DFT results

## Bi1 P1 S6 Sn1 (#146)
rev-vdW-DF2 results
computed E_gap: 0.41 eV

## ZnSnF6 (zinc hexafluorostannate) (#148)
HSE06 results
computed E_gap: 6.13 eV